First-principles data

Compound, Space group, Functional, Magnetic moment per atom [μ_B/atom]
barium trisulfide, #18, r²SCAN+rVV10, 0.0
AlCuGeSiAs4, #82, r²SCAN, 0.0
SrCa2O6, #5, r²SCAN, 0.0
NaCu2Se2, C2/m, r²SCAN+rVV10, 0.0